DFT results

tetragonal IrOsP2Rb (space group I-4m2)
functional: DFT (r2SCAN)
resistivity–mean free path product along the worst axis: 268 ×10⁻¹⁶ Ω m²

cubic Ni4RuZr (space group F-43m)
functional: DFT (r2SCAN)
V/N: 12.7 Å³ per atom

Ba4AuN (space group Cmcm)
functional: DFT (r2SCAN)
Ba 5p orbital occupancy per atom: 6.0
occupied Ba 5p band center relative to the Fermi level: -14.24 eV
Au 5d orbital occupancy per atom: 9.9
occupied Au 5d band center relative to the Fermi level: -4.56 eV
N 2p orbital occupancy per atom: 4.7
occupied N 2p band center relative to the Fermi level: -2.17 eV

triclinic Fe5Li2O16P4 (space group P-1)
functional: r2SCAN+U
V/N: 11.7 Å³ per atom

triclinic AgO8S2Sr (space group P-1)
functional: DFT (r2SCAN)
formation energy per atom: -1.68 eV/atom

FrNa5As2 (space group Immm)
functional: r2SCAN+rVV10 shifted to the HSE06 gap
refractive index at 589 nm for light polarized along a: 3.20
real part of the refractive index for E ∥ b at 589 nm: 2.63
RI at 589 nm (along c): 3.34

USeI (space group Pmmn)
functional: r2SCAN+rVV10
principal component of the electric field gradient at the selenium site: 0.47 ×10²¹ V/m²
selenium electric field gradient (EFG) asymmetry parameter: 0.89
principal component of the electric field gradient at the iodine site: -9.97 ×10²¹ V/m²
iodine electric field gradient (EFG) asymmetry parameter: 0.29
magnitude of e²qQ/h at the I site: 166 MHz
maximum iodine nuclear quadrupole resonance (NQR) frequency: 49.0 MHz

triclinic C9H14O4S (space group P-1)
functional: r2SCAN+rVV10
C24: -3.8 GPa
C25: 2.5 GPa
C26: 1.0 GPa
C34: 2.2 GPa
C35: 4.1 GPa
C36: -0.4 GPa

Pt8Ga2Ge (space group C2/m)
functional: DFT (r2SCAN)
σ_abs/V for a small spherical nanoparticle in water at λ = 400–700 nm: 15 μm²/μm³
σ_abs/V for a small spherical nanoparticle in water at λ = 700–1350 nm: 4.5 μm²/μm³

orthorhombic Ni6Pd5Pt (space group Immm)
functional: DFT (r2SCAN)
Js: 0.56 T
spin polarization ratio at the Fermi level: -78 %

monoclinic CCuY (space group C2/m)
functional: DFT (r2SCAN)
C11: 187 GPa
C12: 90.3 GPa
C13: 109 GPa
C22: 143 GPa
C23: 67.4 GPa
C33: 119 GPa

orthorhombic Am2S5Sn (space group Pbam)
functional: DFT (r2SCAN)
D(EF) with spin-orbit interaction: 0.88 per eV per atom